First-principles data

| formula | system | functional | result |
|---|---|---|---|
| neutral Br atom interacting with a neutral In atom in vacuum | lowest-lying electronic state obtained | scalar-relativistic r²SCAN | energy spacing of the two most stable electronic configurations identified at an interatomic distance of 0.3 Å 0.43 eV; energy spacing of the two most stable electronic configurations identified at an interatomic distance of 0.4 Å 0.34 eV; energy spacing of the two most stable electronic configurations identified at an interatomic distance of 0.5 Å 0.32 eV; energy spacing of the two most stable electronic configurations identified at an interatomic distance of 0.6 Å 0.26 eV; energy spacing of the two most stable electronic configurations identified at an interatomic distance of 0.7 Å 0.06 eV; energy spacing of the two most stable electronic configurations identified at an interatomic distance of 0.8 Å 0.52 eV |
| an isolated pair of neutral As and Zr atoms | lowest electronic state found | scalar-relativistic r²SCAN | energy spacing of the two most stable electronic configurations identified at an interatomic distance of 0.35 Å 0.05 eV; energy spacing of the two most stable electronic configurations identified at an interatomic distance of 0.4 Å 0.58 eV; energy spacing of the two most stable electronic configurations identified at an interatomic distance of 0.45 Å 0.09 eV; energy spacing of the two most stable electronic configurations identified at an interatomic distance of 0.6 Å 0.62 eV; energy spacing of the two most stable electronic configurations identified at an interatomic distance of 0.9 Å 0.97 eV; energy spacing of the two most stable electronic configurations identified at an interatomic distance of 1 Å 0.17 eV |